Computed values

At the r2SCAN+rVV10, without spin-orbit coupling, over all directions level, ordered Mg0.6Hg0.4Se (No. 119) shows a me* of 0.16 m_e.

According to HSE06 with spin-orbit coupling where it matters, over all directions, chalcopyrite BeSnAs2 (I-42d) has a me* of 0.32 m_e.

According to HSE06 with spin-orbit coupling where it matters, over all directions, Ag2HgGeTe4 (I-4) has a me* of 0.05 m_e.

According to HSE06 with spin-orbit coupling where it matters, over all directions, indium gallium zinc oxide (No. 160) has a me* of 0.25 m_e. Experiment gives ZnInGaO4 (amorphous) an electron mass of 0.34 m_e.

According to HSE06 with spin-orbit coupling where it matters, over all directions, ZnInON (No. 29) has a me* of 0.15 m_e.

According to r²SCAN, WSb14O24 (P1) has a me* of 2.53 m_e.

According to HSE06 with spin-orbit coupling where it matters, over all directions, AgInSnS4 (No. 74) has a me* of 0.19 m_e.

According to r2SCAN, without spin-orbit coupling, over all directions, Mg2Te3O8 (No. 15) has a me* of 2.17 m_e.

At the r2SCAN, without spin-orbit coupling, over all directions level, orthorhombic perovskite yttrium scandate shows a me* of 2.89 m_e.

At the r2SCAN, without spin-orbit coupling, over all directions level, YAlCO (No. 186) shows a me* of 0.51 m_e.

At the r2SCAN+rVV10 level, In2SnTe (I-42d) shows a me* of 0.02 m_e.

According to r2SCAN+rVV10, without spin-orbit coupling, over all directions, cesium silver bismuth chloride double perovskite has a me* of 0.39 m_e.

At the HSE06 with spin-orbit coupling where it matters, over all directions level, thallium hexachloroplatinate (No. 225) shows a me* of 0.63 m_e.

At the HSE06 with spin-orbit coupling where it matters, over all directions level, In2TeS4 (No. 87) shows a me* of 0.33 m_e.

At the r2SCAN+rVV10, without spin-orbit coupling, over all directions level, AgZn2InTe4 (No. 121) shows a me* of 0.10 m_e.

At the HSE06 with spin-orbit coupling where it matters, over all directions level, Ag4Hg3Sn2Se9 (No. 1) shows a me* of 0.17 m_e.

According to HSE06 without spin-orbit coupling, over all directions, Ca5Au2N4 (P4/ncc) (carriers: electrons) has a me* of 0.96 m_e.

At the HSE06 with spin-orbit coupling where it matters level, cyanogen (No. 61) shows a me* of 2.12 m_e.

At the r2SCAN, without spin-orbit coupling, over all directions level, NbSiO4 (No. 141) shows a me* of 2.98 m_e.

According to r2SCAN, without spin-orbit coupling, over all directions, SrTi4O9 (Pmmn) has a me* of 3.49 m_e.

According to r²SCAN, TaSbO4 (Pnna) has a me* of 1.50 m_e.

According to HSE06 with spin-orbit coupling where it matters, Na2HgSnSe4 (I-4) (carriers: electrons) has a me* of 0.25 m_e.

According to r2SCAN, without spin-orbit coupling, over all directions, Li2SnTeO6 (No. 34) has a me* of 0.46 m_e.

According to HSE06 with spin-orbit coupling where it matters, over all directions, Ag2InBSe4 (No. 82) has a me* of 0.14 m_e.

At the r²SCAN level, ordered Mg0.25Zn0.75Te (No. 121) shows a me* of 0.15 m_e.

According to r²SCAN, SbSe2 (No. 12) has a me* of 0.32 m_e.

According to r2SCAN, without spin-orbit coupling, over all directions, Bi3W2SbO12 (No. 1) has a me* of 1.63 m_e.

According to r2SCAN, without spin-orbit coupling, over all directions, Li2SnGeS4 (No. 8) has a me* of 0.61 m_e.

According to r²SCAN, AsTeSe2 (No. 1) has a me* of 1.24 m_e.

According to r2SCAN, without spin-orbit coupling, over all directions, calcium arsenate fluoride (No. 176) has a me* of 0.51 m_e.

At the r2SCAN, without spin-orbit coupling, over all directions level, Ag2AlBS4 (No. 82) shows a me* of 0.27 m_e.

According to HSE06 with spin-orbit coupling where it matters, over all directions, delafossite AgAlO2 (R-3m) has a me* of 0.54 m_e.